Simulation summary

PET-OMat-S (machine-learned potential) gives VMnGa (I4mm) (uniaxial [001] strain of -1.5%) a strain energy Es of 1.237 meV per atom and a tension-positive uniaxial stress of -2.016 GPa.
PET-OMAD-S (machine-learned potential) gives Cu2HgSiSeTe3 (Cm) (-2.4% uniaxial strain along [100]) a strain energy Es of 2.326 meV per atom and a tension-positive uniaxial stress of -1.209 GPa.
DFT (PBEsol) gives CaMg2Sb2 (P-3m1) (uniaxial [11-20] strain of +1%) a strain energy Es of 0.571 meV per atom and a tension-positive uniaxial stress of 0.671 GPa.
rigid-ion Morse (force field) gives NiAs-type barium oxide (P6_3/mmc) (uniaxial [1-100] strain of +2.4%) a strain energy Es of 2.064 meV per atom and a tension-positive uniaxial stress of 1.363 GPa.